HSE06 ΔSCF on r2SCAN+rVV10 geometries run on hydroxylated monoclinic HfO2(-111), with 2.3 terminal OH and 2.3 bridging OH per nm², surface Hf atom (bonded to 6 O, and to O of the adsorbate; 1.8 Å below the adsorbate-free surface's top heavy atom) beside intact adsorbed iPrOH, coverage 0.76 per nm² (remark: its lab check passed, but had no case like this; its calibration, in a metal, may not carry over; less sure for a transition metal in a compound) finished: core-level Hf 4f7/2 binding energy (from the vacuum level of the adsorbate-free surface, calibrated to one measured line) = 21.48 eV